At the dielectric-dependent r2SCAN hybrid on r2SCAN geometries level, Hf replacing Ge at the 90° Lomer dislocation in germanium [Fd-3m] (Burgers vector 1/2⟨110⟩, line along ⟨110⟩, glide plane (001), core structure: 5/7 ring, one defect per 16.1 Å of line) (remark: the same calculation in r2SCAN missed its lab check in Si; may be much too strong, as the cell's other dislocations add to the shear; an electronic state is unsure; the crystal between the cell's cores is strongly sheared) shows a segregation energy to the dislocation for charge state 0, sign chosen so that positive means attraction of 1.24 eV.

According to HSE06 on r2SCAN geometries, As substituting for Ga at the Ga-core 60° perfect dislocation in gallium arsenide [F-43m] (Burgers vector 1/2⟨110⟩, line along ⟨110⟩, glide plane (111), core structure: glide set, with a 5/7 ring and a single period, one defect per 16.0 Å of line) (remark: the same calculation in r2SCAN missed its lab check in Si) has a defect–dislocation interaction energy, attraction counted as positive, Fermi energy 0.17 eV above the valence band edge of 1.55 eV and a defect–dislocation interaction energy, attraction counted as positive, Fermi energy 1.08 eV above the valence band edge of 2.56 eV.

According to HSE06 on r2SCAN geometries, Be on Ga's site at the Sb core of the 30° Shockley partial in GaSb [F-43m] (Burgers vector 1/6⟨112⟩, line along ⟨110⟩, glide plane (111), core structure: glide set, with its core atoms paired along the line, one defect per 17.3 Å of line) (remark: the same calculation in r2SCAN missed its lab check in Si; includes the potential of a charged line, which depends on the cell; an electronic state is unsure) has a segregation energy to the dislocation for charge state -1, sign chosen so that positive means attraction of 0.20 eV.

At the HSE06 on r2SCAN geometries level, F substituting for C at the C core of an intrinsic (vacancy-type) Frank partial in silicon carbide [P63mc] (4H polytype, Burgers vector 1/4[0001], line along ⟨11-20⟩, fault plane (0001), lowest core structure found, one defect per 12.3 Å of line) (remark: the same calculation in r2SCAN missed its lab check in Si) shows a defect–dislocation interaction energy, attraction counted as positive, Fermi energy 0.74 eV above the valence band edge of 3.29 eV and a defect–dislocation interaction energy, attraction counted as positive, Fermi energy 2.27 eV above the valence band edge of 4.68 eV.

At the r²SCAN level, interstitial Li at the P core of the 90° Shockley partial in GaP [F-43m] (Burgers vector 1/6⟨112⟩, line along ⟨110⟩, glide plane (111), core structure: glide set, with the double-period reconstruction, one defect per 15.4 Å of line) (remark: this method missed its lab check in Si; includes the potential of a charged line, which depends on the cell) shows a defect–dislocation interaction energy at E_F = E_g/2 above the VBM, attraction counted as positive, charge -1 at the core and +1 in bulk of 0.48 eV and a segregation energy to the dislocation for charge state +1, sign chosen so that positive means attraction of -0.05 eV.

At the HSE06 on r2SCAN geometries level, Bi on P's site at the P core of the 90° Shockley partial in InP [F-43m] (Burgers vector 1/6⟨112⟩, line along ⟨110⟩, glide plane (111), core structure: glide set, with the double-period reconstruction, one defect per 16.7 Å of line) (remark: the same calculation in r2SCAN missed its lab check in Si) shows a segregation energy to the dislocation for charge state 0, sign chosen so that positive means attraction of 0.53 eV.